Calculated properties

Within transition-state theory on rev-vdW-DF2//r²SCAN+rVV10, the etch step (*Si)SiF3 + HF(g) + H2O(g) → *SiH + H2O(g) + SiF4(g) (HF breaking the last Si-Si back bond, with H2O as the proton's relay) on (111)-oriented silicon in which every top surface atom carries one H atom (1.15 nm² supercell) (remark: r2SCAN+rVV10 missed its lab check on barriers; a lower path may exist) is found to have a log10(k/s⁻¹) for barrier crossing from the adsorbed state at 25 °C of -14.5, a log10(k/s⁻¹) for barrier crossing from the adsorbed state at 250 °C of -3.8 and a log10(k/s⁻¹) for barrier crossing from the adsorbed state at 600 °C of 1.9. Within transition-state theory on rev-vdW-DF2//r²SCAN+rVV10, the reaction H* + Cl* → HCl(g) (recombinative desorption) at the two atoms of one dimer (Ge-H and Sn-Cl) on otherwise clean Ge(001)-2×1 (2.56 nm² cell) (remark: r2SCAN+rVV10 missed its lab check on barriers; the products lie above the transition state; the reference surface relaxed to a lower form) is found to have a common logarithm of the reaction rate constant over the barrier (s⁻¹) at T = 300 °C of 1.7, a common logarithm of the reaction rate constant over the barrier (s⁻¹) at T = 400 °C of 3.4 and a common logarithm of the reaction rate constant over the barrier (s⁻¹) at T = 500 °C of 4.6. Within transition-state theory on r²SCAN+rVV10, the ligand transfer F* + SiCl2(CH3)2 → Cl* + SiFCl(CH3)2, which hands Cl to a top In atom (originally bonded to 6 F) on InF$_{3}$ surface with (01-12) orientation (surface unit cell of 1.17 nm²) (remark: this method missed its lab check on barriers) is found to have a log10(k/s⁻¹) from the adsorbed state at 150 °C of 9.5, a log10(k/s⁻¹) from the adsorbed state at 250 °C of 10.1 and a log10(k/s⁻¹) from the adsorbed state at 350 °C of 10.4. The reaction O-H* + AlMe2Cl → O-AlMeCl* + CH4 (first ligand exchange) on amorphous Ta$_{2}$O$_{5}$ with 4.7 OH/nm² (surface cell area 1.27 nm²) was studied in transition-state theory on ωB97M-V//r²SCAN+rVV10 (remark: r2SCAN+rVV10 missed its lab check on barriers; one patch of a glass that a learned potential made; other bonds change too), where its log10(k/s⁻¹) from the adsorbed state at 100 °C equals 2.7, its log10(k/s⁻¹) from the adsorbed state at 200 °C equals 4.8, its log10(k/s⁻¹) from the adsorbed state at 300 °C equals 6.1 and its log10(k/s⁻¹) from the adsorbed state at 400 °C equals 7.0. Within transition-state theory on HSE06-D3(BJ)//r²SCAN+rVV10 with a CCSD(T) cluster correction, the etch step (*Ge)2(*GeH)GeH + HF(g) + H2O(g) → (*Ge)2(*GeH)GeF + H2(g) + H2O(g) (HF replacing H, with H2O as the proton's relay) on Ge(100)-(2×1), with one H on each dimer atom (1.28 nm² cell) (remark: r2SCAN+rVV10 missed its lab check on barriers) is found to have a log10(k/s⁻¹) for barrier crossing from the adsorbed state at 25 °C of -18.4, a log10(k/s⁻¹) for barrier crossing from the adsorbed state at 250 °C of -5.3 and a log10(k/s⁻¹) for barrier crossing from the adsorbed state at 600 °C of 1.7. The etch step (*Si)Si(OH)3 + H2O(g) + H2O(g) → *SiH + H2O(g) + Si(OH)4(g) (H2O breaking the last Si-Si back bond, with a second H2O as the proton's relay; once the site has reacted with 2 H2O) on Si$_{0.5}$Ge$_{0.5}$(100)(2×1) with two H per dimer (one on each atom) (initial-state bond distances at the Si site: 1.63, 1.64 and 1.65 Å to O, 2.36 Å to another Si, with the 2.36 Å bond breaking, surface cell of 1.22 nm²) was studied in transition-state theory on r²SCAN+rVV10 (remark: this method missed its lab check on barriers; one random arrangement of the alloy), where its log10(k/s⁻¹) for barrier crossing from the adsorbed state at 25 °C equals -3.7, its log10(k/s⁻¹) for barrier crossing from the adsorbed state at 250 °C equals 3.1 and its log10(k/s⁻¹) for barrier crossing from the adsorbed state at 600 °C equals 6.8. The reaction N-AlMe2* + NH2 → N-AlMe(CH2)* + NH3 (hydrogen abstraction by a radical; following N-H* + AlMe3 → N-AlMe2* + CH4; the grafted Al is bonded to one N and one NH2 of the surface) on AlN(10-10), with one NH2 on each top Al and one H on each top N (0.93 nm² cell) was studied in transition-state theory on r²SCAN+rVV10 (remark: not checked against measurements), where its log10(k/s⁻¹) from the adsorbed state at 300 °C equals 10.6. The reaction N-H* + Sn(NMe2)4 → N-Sn(NMe2)3* + HNMe2 (first ligand exchange) on α-cristobalite SiO$_{2}$(101) with 4.9 NH$_{2}$/nm² (surface cell area 1.63 nm²) was studied in transition-state theory on r²SCAN+rVV10 (remark: this method missed its lab check on barriers; the surface is metastable, as it has a lower form), where its log10(k/s⁻¹) from the adsorbed state at 100 °C equals 5.9, its log10(k/s⁻¹) from the adsorbed state at 200 °C equals 7.3, its log10(k/s⁻¹) from the adsorbed state at 300 °C equals 8.3 and its log10(k/s⁻¹) from the adsorbed state at 400 °C equals 8.9. Within transition-state theory on RPBE//r²SCAN+rVV10, the reaction O-H* + O-Hf(OH)3* → (O)2Hf(OH)2* + H2O (condensation; following O-H* + HfCl4 → O-HfCl3* + HCl and then O-HfCl3* + H2O → O-HfCl2(OH)* + HCl and then O-HfCl2(OH)* + H2O → O-HfCl(OH)2* + HCl and then O-HfCl(OH)2* + H2O → O-Hf(OH)3* + HCl; the grafted Hf is bonded to two O and one OH of the surface) on hydroxylated monoclinic HfO$_{2}$(-111) surface with terminal and bridging OH densities of 2.3 and 2.3 nm⁻², respectively (surface cell area 1.31 nm²) (remark: not checked against measurements; the products lie above the transition state) is found to have a common logarithm of the reaction rate constant over the barrier (s⁻¹) at T = 100 °C of 3.2, a common logarithm of the reaction rate constant over the barrier (s⁻¹) at T = 200 °C of 5.2, a common logarithm of the reaction rate constant over the barrier (s⁻¹) at T = 300 °C of 6.5 and a common logarithm of the reaction rate constant over the barrier (s⁻¹) at T = 400 °C of 7.4. Within transition-state theory on ωB97M-V//r²SCAN+rVV10, the reaction O-H* + SiMe3Cl → O-SiMe3* + HCl (first ligand exchange) on hydroxylated α-Al2O3(0001), with 15.3 bridging OH per nm² (1.37 nm² cell) (remark: r2SCAN+rVV10 missed its lab check on barriers; a lower path may exist) is found to have a log10(k/s⁻¹) from the adsorbed state at 100 °C of -10.6, a log10(k/s⁻¹) from the adsorbed state at 200 °C of -5.6, a log10(k/s⁻¹) from the adsorbed state at 300 °C of -2.4 and a log10(k/s⁻¹) from the adsorbed state at 400 °C of -0.1. Within transition-state theory on ωB97M-V//r²SCAN+rVV10 with a CCSD(T) cluster correction, the reaction N-H* + InMe3 → N-InMe2* + CH4 (first ligand exchange) on (0001) surface of β-Si$_{3}$N$_{4}$ covered by 6.0 NH$_{2}$ and 6.0 NH per nm² (surface cell area 1.50 nm²) (remark: r2SCAN+rVV10 missed its lab check on barriers) is found to have a log10(k/s⁻¹) from the adsorbed state at 400 °C of 2.3. Within transition-state theory on HSE06-D3(BJ)//r²SCAN+rVV10, the ligand transfer F* + SiCl2(CH3)2 → Cl* + SiFCl(CH3)2, which hands Cl to a top Al atom (originally bonded to 4 F and 2 O) on amorphous AlOF (1.39 nm² cell) (remark: r2SCAN+rVV10 missed its lab check on barriers; a higher saddle may lie on the way; one site of one small amorphous model; the barrier may be largely the molecule's release from another site; the starting site has a lower form) is found to have a log10(k/s⁻¹) from the adsorbed state at 150 °C of -3.3, a log10(k/s⁻¹) from the adsorbed state at 250 °C of -0.3 and a log10(k/s⁻¹) from the adsorbed state at 350 °C of 1.7.